Computed values

r²SCAN predicts that Ti8C4N [R-3m] has a wavelength (dip in reflectance) of 450 nm and a reflectance (dip in reflectance) of 40 %.

r²SCAN predicts that AlCo2ZrSc [Imm2, orthorhombic] has a shear modulus of 53.7 GPa, a Young's modulus of 141 GPa, a Poisson ratio of 0.32, a density of 5.85 g/cm³, a hydrostatic bulk modulus of 128 GPa and a universal anisotropy index of 0.46.

r2SCAN+rVV10 predicts that Tl2YBiSe4 [P2/m] has an electrons per atom (filled shells, Tl 6s) of 1.9, a band centre from the valence band top (filled shells, Tl 6s) of -4.86 eV, an electrons per atom (filled shells, Tl 6p) of 1.0, an electrons per atom (filled shells, Y 4d) of 1.7, an electrons per atom (filled shells, Bi 6s) of 2.0 and a band centre from the valence band top (filled shells, Bi 6s) of -10.60 eV.

r2SCAN shifted to the HSE06 gap predicts that CeLi2Se3 [C2/m, monoclinic] has a refractive index at long wavelengths of 2.72, an electronic permittivity of 7.38, a refractive index at 589 nm of 3.90, a birefringence at long wavelengths of 0.121, a birefringence at 589 nm of 0.463 and an onset of direct absorption at 1 per μm of 1.97 eV.

r²SCAN gives CaPbAc2O6 [P21/c] a calculated band gap of 2.9 eV.

r²SCAN gives ZrRb6F12 [R-3, rhombohedral] a magnetisation of 0.055 T and a spin polarisation at Fermi level of -100 %.

r2SCAN+rVV10 shifted to the HSE06 gap predicts that LiSbBr6 [C2/m, monoclinic] has a refractive index at 589 nm (nearly perpendicular to the ab plane) of 2.13, a refractive index at 589 nm (at 4° from a) of 2.26 and a refractive index at 589 nm (along b) of 2.46.

r2SCAN+rVV10 predicts that Zr2At3Br3 [P-62m] has a mean Bader charge (Zr) of 1.71 e, a mean Bader charge (At) of -0.51 e and a mean Bader charge (Br) of -0.63 e.

r2SCAN+rVV10 predicts that UCuBa2S5 [Cmc21, orthorhombic] has an electron density of states mass of 9.3 m_e, an effective density of conduction states at 300 K of 7.1e+20 per cm³, a distance to the next conduction band of its spin of 0.00 eV, a hole mass of 1.5 m_e, a hole density of states mass of 2.6 m_e and an effective density of valence states at 300 K of 1.1e+20 per cm³.

r2SCAN+rVV10 predicts that La2RaBr8 [C2/m, monoclinic] has a mean Bader charge (Ra) of 1.65 e, a mean Bader charge (La) of 2.03 e and a mean Bader charge (Br) of -0.71 e.

HSE06 gives IrCuAc2O8 [P-1, triclinic] a sizes of the largest moments within atomic spheres (Ir) of 0.73 μB and a sizes of the largest moments within atomic spheres (O) of 0.33 μB.

r²SCAN gives Ga4Cu3Zr2 [Cmce, orthorhombic] an interband ε2 (3 eV) of 15 and an interband ε2 (5 eV) of 12.

r²SCAN predicts that Ga2ZnCu4Mg [P4/mmm, tetragonal] has a states at the Fermi level of 0.19 per eV per atom.

r²SCAN gives BaInAl [Pnma] a mean interband ε2 from 800 to 2500 nm of 24.

r²SCAN gives GaIrMo [I4mm, tetragonal] an electrons per atom (filled shells, Ga 4p) of 2.2 and a band centre from the Fermi level (filled shells, Ga 4p) of -4.87 eV.

r2SCAN+rVV10 predicts that ScMgKTe3 [P21/m, monoclinic] has a quadrupole coupling size (Mg) of 3.23 MHz, a highest NQR line (Mg) of 0.914 MHz, a field gradient Vzz (Sc) of 1.30 ×10²¹ V/m², a field gradient's asymmetry (Sc) of 0.15, a quadrupole coupling size (Sc) of 6.91 MHz and a highest NQR line (Sc) of 1.48 MHz.